Calculations on an O atom (bonded to 1 In and 2 Ga; 3.49 Å from the defect) at interstitial H (charge +1; as a hydroxyl; nearest metals Ga at 2.6 Å, In at 2.8 Å, Ga at 2.9 Å, Zn at 3.0 Å and Zn at 3.4 Å) in low-density amorphous InGaZnO4 (4.75 g/cm³) with HSE06 on r2SCAN geometries (remark: such values missed their lab check; a learned potential made the glass) yield a C_Q (e²qQ/h) of ¹⁷O of 5.05 MHz.